Compound & Space group & System & Functional & ΔE$_{f}$ [eV] \\
\hline
F$_{4}$H$_{3}$K & No. 167 & neutral potassium monovacancy (V$_{K}$), vs. pure elements, 32 atoms/cell & DFT-PBE & 7.62 \\
BeCdSSe & No. 25 & neutral interstitial fluorine atom (F$_{i}$), vs. pure elements, 32 atoms/cell & SevenNet-l3i5 (machine-learned potential) & -2.41 \\